Calculated properties

crystal  space group  case  theory  remark  result
Cd5STe4  Cm  -  N12  doubtful: it includes the strain energy of another functional's geometry  formation energy per atom -0.40 eV per atom
InSb3Se6(010) slab  P2_1/m  film 6.1 angstroms in thickness  r2SCAN  -  electron affinity (EA) 4.44 eV